DFT results

r²SCAN gives the Al-Cl complex formed by replacing two Cu atoms with one Al and one Cl in cubic Cu (#225) (108-site supercell, 3.77 Å apart, on lattice sites 3.57 Å apart, sharing 4 host neighbours) a relaxation volume change ΔV_rel on pairing of 0.3 Å3, a maximum displacement d_max of the host atoms of 0.11 Å, an Al Bader charge of 1.73 e, a shortest aluminum-copper distance of 2.54 Å, an Al off-site displacement of 0.01 Å and a Cl Bader charge of -0.61 e.
r²SCAN predicts that the substitutional-interstitial Co-O pair (Co on the Al site) in cubic Al (#225) (108-site supercell, 3.37 Å apart, sharing 2 host neighbours, O beside 4 Al) has a relaxation volume change ΔV_rel on pairing of 0.8 Å3, a maximum displacement d_max of the host atoms of 0.18 Å, a Co Bader charge of -1.29 e, a shortest cobalt-aluminum distance of 2.71 Å, a Co off-site displacement of 0.04 Å and an O Bader charge of -1.86 e.